Computed values

Crystal	Symmetry	System	Theory	Result
Ir	Fm-3m, No. 225	randomly distributed substitutional W on Ir sites, N_defects/N_sites = 5.8/100	GGA-PBEsol	typical W–W nearest-neighbor distance 3.49 Å; typical nearest-neighbor distance from W to Ir 2.66 Å; typical Ir–Ir nearest-neighbor distance 2.69 Å
Ru	P6₃/mmc, No. 194	randomly distributed substitutional W on Ru sites, N_defects/N_sites = 6.2/100	GGA-PBEsol	typical W–W nearest-neighbor distance 3.59 Å; typical nearest-neighbor distance from W to Ru 2.63 Å; typical Ru–Ru nearest-neighbor distance 2.62 Å
Al₃Sc	Pm-3m, No. 221	randomly distributed substitutional W on Al sites, 8% of Al sites, equivalent to 5.8 per 100 total lattice sites	GGA-PBEsol	typical W–W nearest-neighbor distance 3.04 Å; typical nearest-neighbor distance from W to Sc 2.87 Å; typical nearest-neighbor distance from W to Al 2.76 Å; typical Sc–Sc nearest-neighbor distance 4.04 Å; typical nearest-neighbor distance from Sc to Al 2.85 Å; typical Al–Al nearest-neighbor distance 2.83 Å